[ωB97M-V//r2SCAN+rVV10] amorphous HfO2 with 6.7 OH per nm², reaction O-H* + Hf(MeCp)2Me2 → O-Hf(MeCp)2Me* + CH4 (Hf(MeCp)2Me2 = dimethylbis(methylcyclopentadienyl)hafnium) at a full inhibitor layer of (dimethylamino)trimethylsilane (bound by SiMe3(NMe2) + H* → SiC3H9* + C2H7N; 2.5 per nm²), less one molecule per cell,, 1.19 nm² cell (remark: not checked against measurements; one patch of a glass that a learned potential made; other bonds change too): reaction energy (from the separated reactants to the adsorbed products) = -2.70 eV, reaction energy (from the separated reactants to the separated products) = -2.52 eV
[HSE06-D3(BJ)//r2SCAN+rVV10] amorphous Si3N4 with 4.3 NH2 and 4.3 NH per nm², carrying the product of Ru(tmm)(CO)3 → Ru(tmm)(CO)2* + CO, reaction Ru(tmm)(CO)2* + H2 → Ru(tmm)(CO)2(H2) (which leaves the surface), 1.16 nm² cell (remark: not checked against measurements; its edge-sharing tetrahedra may be unusually reactive; one patch of a glass that a learned potential made; the slab has a lower form): reaction energy (from the separated reactants to the adsorbed products) = 0.11 eV, reaction energy (from the separated reactants to the separated products) = 0.94 eV, desorption energy of the gaseous product = 0.83 eV
[rev-vdW-DF2] the reaction NH2* → NH* + H* on Si-terminated C54-TiSi2(111) (remark: not checked against measurements): reaction energy (each species adsorbed separately) = 0.02 eV
[RPBE//rev-vdW-DF2] the reaction cyclo[C(CHCH2)CH(O)CHCHCHCH]* + O* → cyclo[C(CHCH)CH(O)CHCHCHCH]* + OH* on Ru(10-15) (remark: not checked against measurements): reaction energy (each species adsorbed separately) = 0.68 eV